First-principles data

compound & space group & functional & As quadrupolar coupling magnitude [MHz] & highest zero-field quadrupole resonance frequency of the As nuclei [MHz] \\
\hline
Hf2Rh5As & Pbam & DFT (r2SCAN) & 68.2 & 34.8 \\